| Compound | Space group | Theory | ħω_p [eV] | Fermi-surface rms average of v$_{F}$ [×10⁵ m/s] | ρ$_{0λ}$ product [×10⁻¹⁶ Ω m²] | Lowest plasma frequency ω$_{p}$ [eV] | Maximum plasma frequency [eV] | Resistivity–mean free path product along the best axis [×10⁻¹⁶ Ω m²] |
|---|---|---|---|---|---|---|---|---|
| Al1 Mn5 | Cmmm | r2SCAN meta-GGA | 3.58 | 3.43 | 14.2 | 3.57 | 3.60 | 13.4 |